compound & symmetry & case & functional & remark & energy of defect formation with the Fermi level at the gap centre [eV] \\
\hline
Au2O(SeO3)2 & Pba2 & Cl_O center, 2a site (0, 0, 0.69), in equilibrium with the host's decomposition products & r2SCAN+rVV10 with HSE06 band edges & - & 1.02 \\
K2ThSeS2 & C2/m & V_K center, 2a site (0, 0, 0), most favorable growth conditions for the defect & r2SCAN+rVV10 with HSE06 band edges & further charges may be stable & 0.52 \\
Ag2SeO3 & P2_1/c & V_O center, 4e site (0.31, 0.22, 0.81), in equilibrium with the decomposition products of the host & r2SCAN with HSE06 band edges & further charges may be stable; From another starting structure this defect rearranged the whole cell, so a lower form exists, its energies are upper limits, and its levels may be wrong & 1.54 \\
ScInS2 & R-3m & In_Sc center, at the allowed chemical potentials that minimize its formation energy & r2SCAN with HSE06 band edges & - & 0.50 \\